DFT results

α-cristobalite SiO2(101) with 4.9 single silanols per nm², reaction O-HfCl3* + OH → O-HfCl2(OH)* + Cl (ligand's substitution by a radical; following O-H* + HfCl4 → O-HfCl3* + HCl; the grafted Hf is bonded to one O and one OH of the surface), 1.63 nm² cell by r²SCAN+rVV10 → length of the new Hf-O bond in the product 1.98 Å